- ZrO2 (zirconium(IV) oxide), (100) slab, with a thickness of about 10 Å: HSE06@PBE electron affinity 3.08 eV
- Tl2CO (space group P3m1), F substitutional on O, site fraction 1/9: PBEsol DOS near E_F (about ±0.4 eV) 0.218 states/eV per atom